When MgMnCl4 in P2/c (double counting: following, kelvin: 600) is calculated with PBEsol+DMFT at 600 K, the mean persistent Mn moment (DMFT) is 4.9 μ_B.